| formula | system | theory | remark | result |
|---|---|---|---|---|
| a free-standing (001) film of 12 cation layers cut from polar orthorhombic (Pca21) ZrO2 | polar axis c, with 2 H2O taken up on each face and 1 × (H⁺ taken off on the positive face and H⁺ added on the negative face) per 27 Å² cell | r²SCAN+rVV10 | not checked against measurements | interlayer spacing between cation layers 7 and 8 (numbered from the positively polarized surface) 2.539 angstrom; interlayer spacing between cation layers 8 and 9 (numbered from the positively polarized surface) 2.540 angstrom; interlayer spacing between cation layers 9 and 10 (numbered from the positively polarized surface) 2.539 angstrom; interlayer spacing between cation layers 10 and 11 (numbered from the positively polarized surface) 2.547 angstrom; interlayer spacing between cation layers 11 and 12 (numbered from the positively polarized surface) 2.528 angstrom |
| a free-standing (101) film of 8 cation layers cut from polar orthorhombic (Pca21) Hf0.5Zr0.5O2 | polar axis c, Hf and Zr in alternate planes, with 1 × (O replaced by N on the positive face and O replaced by F on the negative face) per 37 Å² cell | r²SCAN+rVV10 | not checked against measurements | interlayer spacing between cation layers 7 and 8 (numbered from the positively polarized surface) 1.652 angstrom |
| slab model of the orthorhombic Pca21 HfO2 (011) surface (free-standing, 8 cation layers) | polarization along c, HF adsorbed on both sides, 1 per side per 37 Å² surface cell | r²SCAN+rVV10 | not checked against measurements; it may have no barrier to the lower form; only metastable | interlayer spacing between cation layers 7 and 8 (numbered from the positively polarized surface) 1.582 angstrom |